Simulation summary

Calculations on one impact of a neutral 5 eV O atom on bare TiN(100) (incident along the normal, aimed at a point 0.1 Å from the highest Ti atom, on a line that passes 0.10 Å from Ti 0.2 Å below the top and 0.10 Å from N 2.2 Å below the top, slab at 0 K) with r2SCAN molecular dynamics (remark: the total energy wasn't well conserved; one trajectory, not a mean) yield a largest recoil energy imparted to any one titanium atom of the target of 2.97 eV and a largest recoil energy imparted to any one nitrogen atom of the target of 0.21 eV.